Simulation summary

When a 2D sheet of Ga4TeSe2S (P2/m) (layer number N = 1) is calculated with PET-OMat-S+D3(BJ) (machine-learned potential), the cleavage energy is 0.29 J/m2.

When a 2D sheet of Sn3S2Se4 (C2/m) (layer number N = 1) is calculated with PBE+D3(BJ), the cleavage energy is 0.34 J/m2.

When a sheet of CoNiBr4 (C2/m) (1 layer) is calculated with LDA, the cleavage energy is 0.23 J/m2.

We ran MACE-MPA-0+D3(BJ) (machine-learned potential) on a 2D sheet of ordered MoS1.5Se0.5 (C2/m) (layer number N = 1) and found that its cleavage energy is 0.54 J/m2.

When a 2D sheet of 1T-TiSSe (2L) is calculated with r2SCAN+SOC (remark: doubtful: it includes the strain energy of another functional's geometry), the cleavage energy is 0.07 J/m2.

We ran SevenNet-l3i5+D3(BJ) (machine-learned potential) on a 2D sheet of Sb2OTe2 (C2/m) (layer number N = 1) and found that its cleavage energy is 0.47 J/m2.

We ran rev-vdW-DF2 on a 2D sheet of PtAsF (P3m1) (2L) (remark: doubtful) and found that its cleavage energy is 0.81 J/m2.

When a 2D sheet of GeS (R3m) (2L) is calculated with rev-vdW-DF2, the cleavage energy is 0.63 J/m2.

We ran PBE+D3(BJ) on a sheet of Sn2SSe3 (C2/m) (1 layer) and found that its cleavage energy is 0.35 J/m2.

When a sheet of PbSe (Cmcm) (1 layer) is calculated with rev-vdW-DF2, the cleavage energy is 0.42 J/m2.

When a 2D sheet of CdSiSeTe2 (R3m) (layer number N = 1) is calculated with LDA, the cleavage energy is 0.20 J/m2.

When a 2D sheet of monoclinic InSe (layer number N = 1) is calculated with PBE+D3(BJ), the cleavage energy is 0.46 J/m2.